crystal & symmetry & system & method & remark & E$_{b}$ of interstitial Br to the vacancy (no ZPE, E$_{b}$ > 0 for attraction) [eV] & vacancy trapping energy of interstitial bromine with zero-point correction (positive when trapping is favorable) [eV] \\
\hline
NiSi & Pnma & Br trapped at a vacancy of Ni, Br next to 5 Ni and 3 Si, one Si atom moved from its own site to a site of Ni & r²SCAN & not checked against measurements; the small cell strains the interstitial, raising its energy & 2.03 & 2.02 \\